Computed values

1. sinoite (disilicon dinitride oxide), pair made of boron on the silicon site and a missing nitrogen atom, charge 0, C1 symmetry: r2SCAN length of the defect's B-O bond 1.382 Å, net integrated spin magnetization 0 μ_B